We ran rev-vdW-DF2 on the reaction Ir(C2H4)2(Cp)* → Ir(cyclo[CCHCHCHCH])(C2H4)2* + H* on Ir(100) and found that its TS C···H distance (bond cleavage) is 1.47 Å, its magnitude of the TS imaginary frequency with the slab atoms held fixed is 827 cm-1, its Bader charge on the adsorbate in the transition state (net) is -0.06 e and its zero-point energy correction to the forward activation energy is -0.17 eV.
When the reaction Ru(cymene)(tmm)* → Ru(cyclo[C(CH(CH3)2)CHCHC(CH2)CHCH])(tmm)* + H* on Ru(0001) precovered with 7.5 NH per nm² (1.59 nm² cell, cymene: p-cymene, tmm: trimethylenemethane) is calculated with rev-vdW-DF2 (remark: the layer has a lower arrangement that the search missed), the TS C···H distance (bond cleavage) is 1.41 Å, the magnitude of the TS imaginary frequency with the slab atoms held fixed is 810 cm-1, the Bader charge on the adsorbate in the transition state (net) is -0.27 e and the zero-point energy correction to the forward activation energy is -0.21 eV.
When CHC(CF3)O* → CC(CF3)O* + H* on Rh(100) is calculated with rev-vdW-DF2, the TS C···H distance (bond cleavage) is 1.56 Å, the magnitude of the TS imaginary frequency with the slab atoms held fixed is 764 cm-1, the Bader charge on the adsorbate in the transition state (net) is -0.72 e and the zero-point energy correction to the forward activation energy is -0.16 eV.
We ran rev-vdW-DF2 on the reaction Mo(CH2CHCH2)Cp(CO)2* → Mo(cyclo[CCHCHCHCH])(CH2CHCH2)(CO)2* + H* on Mo(110) precovered with 9.1 CO per nm² (slab area 1.75 × 10⁻¹⁴ cm² per cell) (remark: the barrier may be far too high, as the path may not begin at the reactant's lowest pose) and found that its TS C···H distance (bond cleavage) is 1.38 Å, its magnitude of the TS imaginary frequency with the slab atoms held fixed is 764 cm-1, its Bader charge on the adsorbate in the transition state (net) is -1.46 e and its zero-point energy correction to the forward activation energy is -0.15 eV.